Crystal, Symmetry, System, Method, Remark, Result
rutile hafnium(IV) oxide, P42/mnm, "N substitutional on O, 25% N", GGA-PBEsol, doubtful, largest spin moment on one atom 0.619 μB
rhombohedral sodium metaniobate (11-20) surface, R3c, 8.1 Å film, GGA-PBEsol, -, electron affinity 4.16 eV
wurtzite magnesium telluride (11-20) surface, -, 11.4 Å film, GGA-PBEsol, -, ionization energy 5.89 eV
LiAlO2 (lithium aluminium oxide), P41212, "(001) face, 4.7 Å film", PBEsol+D3, -, ionization energy 6.16 eV
ordered Cd0.25Hg0.25Zn0.5Se0.25S0.75, Pm, -, GGA-PBEsol, -, density 5.645 g/cm³; mean distance to the nearest neighbour 2.401 Å; lattice constant a 6.893 Å; lattice constant b 3.985 Å; lattice constant c 7.014 Å; β of the conventional cell 109.1 °
ordered MgSn0.5Si0.5N2 (100) surface, I-4, 4.7 Å film, LDA, doubtful: it includes the strain energy of another functional's geometry, surface energy 1.90 J/m2
1T-SnSe2, P-3m1, "Sb substituting for Sn, 1 in 9", PBE+D3(BJ), -, lattice constant a 3.838 Å; lattice constant c 6.023 Å; mean distance from the doped site to its 6 nearest neighbours 2.768 Å; change in volume per atom 0.326 %
Ba2SrTi3O9, P4mm, -, GGA-PBEsol, -, lattice constant a 3.945 Å; lattice constant c 12.03 Å
Ge2Si (100) surface, C2/m, "17.8 Å film, hydrogen-capped", HSE06@PBE, -, calculated smallest direct gap 1.419 eV
ordered In0.5Al0.25Ga0.25Sb, I-4, -, r²SCAN, doubtful: it includes the strain energy of another functional's geometry, formation energy -0.25 eV/atom
ordered Mg0.4Zn0.6O, R3m, "Cd substitutional on Zn (site 2 of 3), 1 in 9", PET-OMat-S (machine-learned potential), -, substitution energy 1.05 eV
NiAs-type zirconium monotelluride (11-20) surface, -, 3.7 Å film, GGA-PBEsol, -, mean distance to the nearest neighbour 2.906 Å; distance between the film's outermost nuclei 2.846 Å; shortest distance between two atoms 2.906 Å
ordered Hf0.5Zr0.5 (11-20) surface, P-6m2, 9.5 Å film, MS2, doubtful: it includes the strain energy of another functional's geometry, surface energy 1.97 J/m2
TiPBr, P3m1, "2D sheet, 1 layer", LDA, doubtful: it includes the strain energy of another functional's geometry, formation energy -0.92 eV/atom
Ti2ZrCN2, I4mm, "B substituting for N (next to 2 Ti and 4 Zr), 1 in 10", GGA-PBEsol, -, substitution energy 3.61 eV
MnZn, Pm-3m, "(110) surface, 8.3 Å film", WC, -, net magnetic moment 1.56 μB/atom